Computed values

r²SCAN+rVV10 shifted to the HSE06 gap run on UH2Cl2 [R-3m] finished: ordinary-ray index of refraction at a wavelength of 589 nm = 2.50, refractive index along the c axis at 589 nm = 2.07
r2SCAN run on AcO8P2Tl [R-3] finished: conduction-band density-of-states effective mass = 0.79 m_0, CB effective density of states at room temperature = 1.8e+19 cm^-3, CB1–CB2 separation = 4.46 eV, hole effective mass = 3.5 m_0, hole DOS effective mass = 12 m_0, 300 K effective density of valence-band states N_V = 1e+21 cm^-3
r2SCAN run on ZrCuGeAs [P4/nmm] finished: Bader volume averaged over Zr sites = 14.1 Å^3, Bader volume averaged over Cu sites = 12.3 Å^3, Bader volume averaged over Ge sites = 19.3 Å^3, Bader volume averaged over As sites = 20.9 Å^3
r2SCAN run on CoNi2Sr [R-3m] finished: imaginary part of the interband dielectric function at 0.5 eV = 23, imaginary part of the interband dielectric function at 0.75 eV = 19, imaginary part of the interband dielectric function at 1 eV = 25, imaginary part of the interband dielectric function at 1.25 eV = 23, imaginary part of the interband dielectric function at 1.5 eV = 16, imaginary part of the interband dielectric function at 2 eV = 13
r²SCAN+rVV10 run on Ce2Sb [I4/mmm] finished: imaginary part of the interband dielectric function at 0.5 eV = 53, imaginary part of the interband dielectric function at 0.75 eV = 39, imaginary part of the interband dielectric function at 1 eV = 23, imaginary part of the interband dielectric function at 1.25 eV = 19, imaginary part of the interband dielectric function at 1.5 eV = 15, imaginary part of the interband dielectric function at 2 eV = 13
r²SCAN+rVV10 run on GdHgRbTe3 [Cmcm] finished: ΔE_hull = 0.0 meV atom⁻¹, crystal binding energy relative to isolated atoms = 3.38 eV/atom, density = 6.50 g/cm³, formation energy per atom including spin-orbit coupling = -1.158 eV/atom
r²SCAN shifted to the HSE06 gap run on Cr4CuFeSe8 [F-43m] finished: direct optical absorption coefficient α at λ = 589 nm = 30 per μm, ideal solar conversion efficiency of a 0.5 micron thick PV cell without phonon-assisted absorption = 10.9 %
r²SCAN+rVV10 shifted to the HSE06 gap run on Ba4Cd3Li2P6 [Cmcm] finished: calculated absorption onset energy minus bandgap = 0.45 eV, photon energy at which the direct absorption coefficient reaches 10 μm⁻¹ = 2.12 eV, direct optical absorption coefficient α at λ = 589 nm = 9.5 per μm, ideal solar conversion efficiency of a 0.5 micron thick PV cell without phonon-assisted absorption = 21.1 %
r2SCAN run on CaO8TeV2 [C2/m] finished: electron effective mass along b = 0.75 m_0, electron mass parallel to the a-axis = 1.2 m_0, m_e* along c = 9.2 m_0
r2SCAN run on CrNbSi [Pnma] finished: net magnetization = 0.00 μ_B/atom
r²SCAN+U run on Mn5O12Si3 [I41/a] finished: effective mass of conduction electrons within the a–b plane = 9.8 m_0, m_e* along c = 21 m_0
r2SCAN run on CaGa5PdPt [Imm2] finished: shortest Pd–Ga distance = 2.41 Å, shortest Pt–Ga distance = 2.44 Å, shortest Ca–Pt distance = 3.21 Å
r2SCAN run on AgGaLa2 [Fm-3m] finished: CIELAB lightness L* = 81, CIE 1976 a* coordinate = -6, b* (CIELAB color) = 2, chroma C* = 6
r²SCAN+U run on Mn5O13Sr5 [P4/m] finished: elastic constant C16 = -11.0 GPa
r2SCAN run on Zn2Ga [Pnma] finished: unscreened Drude ħω_p = 8.77 eV, minimum unscreened ħω_p over polarizations = 6.21 eV, lowest plasmon frequency = 12.80 eV, solar energy absorption of an opaque layer = 23 %, daylight transmittance of a 10 nm film = 8 %, bandwidth of hyperbolic dispersion = 0.11 eV
r2SCAN run on MoNi4W [Pmmm] finished: EFG tensor eigenvalue V_zz for W = -2.98 ×10²¹ V/m², (V_xx − V_yy)/V_zz at the W site = 0.29, EFG tensor eigenvalue V_zz for Mo = -1.22 ×10²¹ V/m², (V_xx − V_yy)/V_zz at the Mo site = 0.48, abs(C_Q) for Mo = 0.650 MHz, highest nuclear quadrupole resonance frequency of molybdenum = 0.187 MHz